Calculated properties

Within TM, ordered Sc0.25Ga0.5Al0.25N (P2/m, #10) is found to have an atomic volume of 9.7 Å^3/atom.

Within DFT (PBEsol), Mn1 O6 Se1 Sr2 (I4/m, #87) (remark: not the ground state) is found to have a highest spin moment of any atom of 2.562 Bohr magnetons.